Simulation summary

## monoclinic NaLi5At6 (space group C2/m, monoclinic)
r²SCAN+rVV10 results
mean Bader basin volume (Na): 9.9 Å³
mean Bader basin volume (Li): 4.4 Å³
mean Bader basin volume (At): 55.4 Å³

## monoclinic Y2Ir2Cu (space group C2/c, monoclinic)
r²SCAN results
absorption of a small sphere in water (400 to 700 nm): 14 μm²/μm³
absorption of a small sphere in water (700 to 1350 nm): 5.1 μm²/μm³

## monoclinic BiRhBr6 (space group C2, monoclinic)
HSE06 results
calculated band gap: 2.3 eV

## Cu2Fe3Sn(PO4)6 (space group P1)
r²SCAN+U results
volume: 12 Å³/atom

## Aurivillius-phase Bi2W2O9 (space group Pbcn, orthorhombic)
HSE06 results
calculated least direct gap: 3.64 eV
calculated band gap with spin-orbit coupling: 3.51 eV
calculated least direct gap with spin-orbit coupling: 3.57 eV
measured: Bi2W2O9 (aurivillius-like): band gap 3.0 eV

## monoclinic Ag8In2Ga (space group C2/m, monoclinic)
r²SCAN results
remark: metallic, and in good metals electrons carry most of the heat
bulk over shear modulus: 4.59
longitudinal sound speed: 3.47 km/s
transverse sound speed: 1.42 km/s
mean sound speed: 1.61 km/s
Debye temperature: 183 K
minimum lattice thermal conductivity: 0.51 W/(m K)

## orthorhombic SrPd2Al10 (space group Cmcm, orthorhombic)
r²SCAN results
permittivity at 633 nm (ε1): -15
permittivity at 633 nm (ε2): 31

## tetragonal Sr3YZn4 (space group P4/mmm, tetragonal)
r²SCAN results
colour CIELAB (L*): 78
colour CIELAB (a*): 1
colour CIELAB (b*): -2
colour CIELAB (C*): 2